Q: What does PET-OMAD-S (machine-learned potential) give for Sr3Sb2O8 (R-3m, #166) ((0001)-plane biaxial strain: -1%)?
A: The volume is 15.4 Å³/atom.

Q: What does DFT (PBEsol) give for RaO (Fm-3m)?
A: The volume is 22.8 Å³/atom.